Computed values

According to GGA-PBEsol, TiNiSi2 [Pmn21] has a cell parameter a of 3.784 Å, a unit-cell parameter b of 5.434 Å, a unit-cell parameter c of 4.940 Å, a density of 5.320 g/cm³, an average nearest-neighbor distance of 2.399 Å and a minimum atomic pair distance r$_{min}$ of 2.344 Å.
According to GGA-PBEsol, an antimony dopant on a silicon site in LuScSi$_2$O$_7$ [C2] (1 out of 8) has a cell parameter a of 6.671 Å, a unit-cell parameter b of 8.737 Å, a unit-cell parameter c of 4.746 Å, a ⟨d⟩ from the doped site to its 4 NNs of 2.032 Å and an atomic volume change ΔΩ/Ω$_0$ of 2.743 %.
According to r2SCAN+D3(BJ), an antimony dopant on a tellurium site (next to 2 Se) in TeSe [P2] (16.7% Sb substitution) has a cell parameter a of 5.439 Å, a unit-cell parameter b of 4.340 Å, a ⟨d⟩ from the doped site to its 2 NNs of 2.685 Å and an atomic volume change ΔΩ/Ω$_0$ of -3.064 %.
At the GGA-PBEsol level, tungsten dinitride [P6$_3$/mmc] shows a cell parameter a of 2.905 Å, a unit-cell parameter c of 7.750 Å, a density of 12.42 g/cm³, an average nearest-neighbor distance of 1.626 Å and a minimum atomic pair distance r$_{min}$ of 1.397 Å. In the lab, WN2 (hexagonal) shows a density of 7700 kg/m³.
According to GGA-PBE, SiGe [Ama2] has a cell parameter a of 3.960 Å, a unit-cell parameter b of 11.20 Å, a unit-cell parameter c of 7.921 Å, a density of 3.808 g/cm³, an average nearest-neighbor distance of 2.398 Å and an average distance between Ge and its 4 nearest neighbours of 2.442 Å.
At the r²SCAN level, a tellurium dopant on a selenium site (site 3 of 5) in Cd$_3$Hg$_3$SSe$_5$ [P3m1] (1 out of 15) shows a cell parameter a of 4.345 Å, a unit-cell parameter c of 21.30 Å, a ⟨d⟩ from the doped site to its 4 NNs of 2.805 Å and an atomic volume change ΔΩ/Ω$_0$ of 1.102 %.
At the GGA-PBEsol level, zinc selenide shows a cell parameter a of 5.639 Å, a density of 5.348 g/cm³, an average nearest-neighbor distance of 2.442 Å and an average distance between Se and its 4 nearest neighbours of 2.442 Å. Experiment gives ZnSe (F-43m) a = 5.668 Å (sphalerite, 298 K) and a density of 5.27 g/cm³ (zincblende).
According to GGA-PBE, Pb substituting for Ag in AgAlSe2 [I212121] (under -1.5% of biaxial strain in the (100) plane, 1 in 8) has a cell parameter a of 5.938 Å, a unit-cell parameter b of 6.321 Å, a unit-cell parameter c of 10.96 Å, a ⟨d⟩ from the doped site to its 4 NNs of 2.936 Å and an atomic volume change ΔΩ/Ω$_0$ of 2.889 %.
According to GGA-PBE, a (111) film of Co (about 14 Å thick) has a cell parameter a of 2.488 Å, an average nearest-neighbor distance of 2.453 Å and a vertical height h between the lowest and highest atoms of 12.09 Å.
At the LDA level, Pd6ZnHg [P-6m2] shows a cell parameter a of 5.470 Å and a unit-cell parameter c of 4.505 Å.
According to GGA-PBE, a mercury dopant on a titanium site in a sheet of titanium trichloride (1 out of 8) has a cell parameter a of 6.292 Å, a vertical height h between the lowest and highest atoms of 2.866 Å, a ⟨d⟩ from the doped site to its 6 NNs of 2.715 Å and an areal strain based on area per atom of 5.204 %.
According to GGA-PBE, V substituting for Zr (site 1 of 2) in Zr2TiSiO8 [I-4m2] (1 in 6) has a cell parameter a of 6.712 Å, a unit-cell parameter c of 6.200 Å, a ⟨d⟩ from the doped site to its 8 NNs of 2.153 Å and an atomic volume change ΔΩ/Ω$_0$ of -2.083 %.